First-principles data

orthorhombic Hf2AlLiO6 (Pmm2) by MACE-MPA-0 (machine-learned potential) (remark: without LO-TO splitting) => highest Γ-point phonon frequency 824 cm⁻¹
trigonal ordered Sc0.5Al0.5N (P-3m1), +1.5% (0001) biaxial strain, out-of-plane dimension fixed by PBEsol => calculated minimum direct band gap 1.393 eV
tetragonal ScYN2 (P4/mmm), +0.8% uniaxial deformation along [110] by PET-MAD-S 1.6 (machine-learned potential) => lowest ω_opt(Γ) (< 0 if imaginary) 52.30 cm⁻¹
wurtzite MgTe (P63mc), -4.5% (0001) biaxial strain, out-of-plane dimension fixed by PBEsol => mean distance to the closest neighbouring atom 2.704 Å, shortest Mg–neighbor distance in the first coordination shell 2.704 Å, longest Mg bond length in the first coordination shell 2.716 Å